AsLaOZn [R3̄m], (101̄4)-oriented surface, outermost layer ZnO, subsurface LaAs, from the bulk band edges; r2SCAN meta-GGA; E_vac − E_VBM 3.89 eV
LaMn3Cr4O12 [Im-3], (110) surface, ending in 2 O over Mn2Cr2O2, from the bulk band edges; r²SCAN+U; E_vac − E_VBM 6.23 eV
HfTiO4 [P-1], (010) surface, ending in O over O and Ti, from the bulk band edges; HSE06 hybrid DFT; E_vac − E_VBM 8.69 eV
Ba3BiRuIrO9 [Cc], (110) surface, ending in BaBi0.5 (out of Ba2Bi2) over O and 2 O, from the bulk band edges; r2SCAN meta-GGA; E_vac − E_VBM 3.13 eV
Mn3Sb4(N2H4)2(OH)2S8 [P-1], (010) surface, ending in Mn over HS, from the bulk band edges; r²SCAN+rVV10; E_vac − E_VBM 4.98 eV
CaF₅W [C2/c], (111̄)-oriented surface, outermost layer a half-occupied layer of W, subsurface 2 F, from the bulk band edges; HSE06 hybrid DFT; E_vac − E_VBM 5.22 eV
La₂O₅Sn [Pnma], (100)-oriented surface, outermost layer 2 O, subsurface LaSnO, from the bulk band edges; r2SCAN meta-GGA; E_vac − E_VBM 5.26 eV
FeLaN₂ [P3₁21], (0001)-oriented surface, outermost layer a half-occupied layer of La, subsurface N, from the bulk band edges; r2SCAN meta-GGA; E_vac − E_VBM 3.44 eV
Cs₂F₁₂KMn₃ [C2/c], (001)-oriented surface, outermost layer a half-occupied layer of K, subsurface Cs, from the bulk band edges; r²SCAN+U; E_vac − E_VBM 5.17 eV
F₂In [C2/c], (111̄)-oriented surface, outermost layer F, subsurface a half-occupied layer of In and F, from the bulk band edges; HSE06 hybrid DFT; E_vac − E_VBM 5.79 eV
FLaMoO₄ [C2/m], (110)-oriented surface, outermost layer a half-occupied layer of O, subsurface a half-occupied layer of O and Mo, from the bulk band edges; r2SCAN meta-GGA; E_vac − E_VBM 8.67 eV
ordered Mg₀.₅Zn₀.₅Se [P4̄m2], (112)-oriented surface, outermost layer MgZnSe₂, subsurface MgZnSe₂, from the bulk band edges; r²SCAN+rVV10; E_vac − E_VBM 6.26 eV
GaMgO₄V [Imma], (101)-oriented surface, outermost layer a half-occupied layer of O, subsurface MgV₂, from the bulk band edges; HSE06 hybrid DFT; E_vac − E_VBM 6.39 eV
Ba₃Cu₂Er₂O₁₀Pt [C2/m], (100)-oriented surface, outermost layer ErO₂, subsurface O, from the bulk band edges; HSE06 hybrid DFT (remark: 4f levels left out); E_vac − E_VBM 4.46 eV
Ag₂S₃Si [P2₁/c], (100)-oriented surface, outermost layer Ag, subsurface S, from the bulk band edges; HSE06 hybrid DFT; E_vac − E_VBM 6.13 eV
In₂MoO₆ [P4₂/mnm], (110)-oriented surface, outermost layer O, subsurface 2 O, from the bulk band edges; r2SCAN meta-GGA; E_vac − E_VBM 7.53 eV
GaO₆Sr₂Ta [I4/m], (110)-oriented surface, outermost layer O, subsurface GaTaO₂, from the bulk band edges; r2SCAN meta-GGA; E_vac − E_VBM 6.53 eV
HoO₄V [I4₁/amd], (110)-oriented surface, outermost layer 2 O, subsurface HoV, from the bulk band edges; HSE06 hybrid DFT (remark: 4f levels left out); E_vac − E_VBM 8.97 eV
orthorhombic Ge₂Sr, (100)-oriented surface, outermost layer Sr, subsurface Ge, from the bulk band edges; r2SCAN meta-GGA; E_vac − E_VBM 3.45 eV
alpha-PbO [P4/nmm], (103) surface, ending in Pb over O, from the bulk band edges; r²SCAN+rVV10; E_vac − E_VBM 4.72 eV
AgGaMg₂S₄ [I4̄2m], (110)-oriented surface, outermost layer S, subsurface 2 Mg, from the bulk band edges; HSE06 hybrid DFT; E_vac − E_VBM 6.75 eV
CuGd₂O₄ [Cmce], (311)-oriented surface, outermost layer a half-occupied layer of O, subsurface 2 O and Gd₂O, from the bulk band edges; HSE06 hybrid DFT; E_vac − E_VBM 6.34 eV
chalcopyrite CuInS₂ [I4̄2d], (110)-oriented surface, outermost layer S, subsurface CuIn, from the bulk band edges; r2SCAN meta-GGA; E_vac − E_VBM 5.16 eV; vs expt.: CuInS2 (I-42d): ionisation energy 5.05 eV
Ca₃O₇Sn₂ [Cmc2₁], (100)-oriented surface, outermost layer O, subsurface Ca, from the bulk band edges; HSE06 hybrid DFT; E_vac − E_VBM 5.87 eV
I₄K₂O₂₀U₃ [P1̄], (011)-oriented surface, outermost layer K, subsurface O, from the bulk band edges; r2SCAN meta-GGA; E_vac − E_VBM 5.53 eV
bixbyite In₂O₃ [Ia3̄], (110)-oriented surface, outermost layer InO₂, subsurface In₂O₂, from the bulk band edges; HSE06 hybrid DFT; E_vac − E_VBM 6.97 eV; vs expt.: In2O3 (Ia-3): ionisation energy 8.15 eV
MnP2O6 [C2/c], (001) surface, ending in 2 O over O and P, from the bulk band edges; HSE06 hybrid DFT; E_vac − E_VBM 7.98 eV
perovskite BaO₃Sn, (210)-oriented surface, outermost layer a half-occupied layer of BaO, subsurface SnO₂, from the bulk band edges; HSE06 hybrid DFT; E_vac − E_VBM 5.91 eV; vs expt.: BaO3Sn (Pm-3m): ionisation energy 7.01 eV
O₃PbTi [P2₁/m], (001)-oriented surface, outermost layer O, subsurface O and Pb, from the bulk band edges; r2SCAN meta-GGA; E_vac − E_VBM 5.48 eV; vs expt.: O3PbTi (P4mm): ionisation energy 6.9 eV (valence band maximum relative to vacuum)
HfNb₃O₆ [R3̄], (213̄4)-oriented surface, outermost layer HfNb₃O₆, subsurface HfNb₃O₆, from the bulk band edges; HSE06 hybrid DFT; E_vac − E_VBM 4.51 eV
Al₂As₄Ba₃ [Pnma], (011)-oriented surface, outermost layer Ba, subsurface As, from the bulk band edges; HSE06 hybrid DFT; E_vac − E_VBM 3.92 eV
Ag₂GeHgS₂Se₂ [Fmm2], (010)-oriented surface, outermost layer a half-occupied layer of Ag, subsurface Se, from the bulk band edges; HSE06 hybrid DFT; E_vac − E_VBM 6.45 eV